Calculated properties

1. Nb3Ge5 (#71): r²SCAN crystallographic density Dx 7.97 g/cm³, decomposition energy (negative if stable) 64 meV/atom, cohesive energy per atom 5.13 eV per atom, electronic DOS g(EF) 0.33 per eV per atom
2. Ti2ZrC (#166): r²SCAN formation energy -0.53 eV per atom
3. InCr2Ti (#51): r²SCAN volume per atom 16.3 Å3/atom
4. cesium selenide (Cs2Se) (#225): r²SCAN theoretical energy gap 2.16 eV
5. Sr3Co2Ni4P6 (Immm), (011) surface: r²SCAN vacuum work function 3.80 eV
6. Nb3CaO6 (#71): r²SCAN volume per atom 12.2 Å3/atom
7. (0 1 0)-oriented AlNiCo3Si3 surface (#1), no spin: r²SCAN surface energy 2.03 J m⁻²
8. NiMnTiHfSi2 (#11): r2SCAN+rVV10 formation energy -0.79 eV per atom
9. indium monosulfide (InS) (#139): r2SCAN+rVV10 crystallographic density Dx 5.54 g/cm³, cohesive energy per atom 3.55 eV per atom; vs experiment: InS (Pnnm): density = 5.18 g/cm³
10. zavaritskite (bismuth oxyfluoride) (#129): HSE06 theoretical smallest direct band-gap energy Eg,dir 4.51 eV; vs experiment: band gap = 3.6 eV (approximate value)
11. MnMgSc4 (#216), double counting: fixed, bands: r2scan, kelvin: 300: r2SCAN+DMFT at 300 K with a fixed double counting smaller of the magnetic-ion shares of the valence and conduction band edge states in DMFT, taken as 0 when no gap exists or a wide band sets it 0.00 %
12. CrMg2O4 (#227): r²SCAN crystallographic density Dx 3.84 g/cm³, decomposition energy (negative if stable) 74 meV/atom, cohesive energy per atom 5.20 eV per atom